K2Fe(SO4)F3 [Pbcn] by r2SCAN+U → slope of E_g versus pressure 1.4 meV/GPa, calculated change in band gap per unit volumetric strain -0.05 eV, calculated direct-gap volume deformation potential a_V -0.06 eV, relative change in magnetic moment per unit volumetric strain, (dM/M)/(dV/V) 0.00, bulk modulus under hydrostatic loading 32.8 GPa
trigonal ordered CdTe₀.₅Se₀.₅ [P3m1, no. 156] by r2SCAN+rVV10 → slope of E_g versus pressure 29.6 meV/GPa, calculated change in band gap per unit volumetric strain -1.40 eV, calculated direct-gap volume deformation potential a_V -1.40 eV, bulk modulus under hydrostatic loading 47.2 GPa
tetragonal Ba₄Cu₂Nd₂O₉ [P4̄n2, no. 118] by DFT (r2SCAN) (remark: 4f levels left out; 4f moments left out) → slope of E_g versus pressure 4.6 meV/GPa, calculated change in band gap per unit volumetric strain -0.43 eV, calculated direct-gap volume deformation potential a_V -0.44 eV, relative change in magnetic moment per unit volumetric strain, (dM/M)/(dV/V) -0.23, bulk modulus under hydrostatic loading 93.4 GPa
monoclinic C₁₂H₈CoCuN₈O₄ [C2/c, no. 15] by r2SCAN+rVV10 → slope of E_g versus pressure -31.6 meV/GPa, calculated change in band gap per unit volumetric strain 0.36 eV, calculated direct-gap volume deformation potential a_V 0.35 eV, relative change in magnetic moment per unit volumetric strain, (dM/M)/(dV/V) 0.00, bulk modulus under hydrostatic loading 11.3 GPa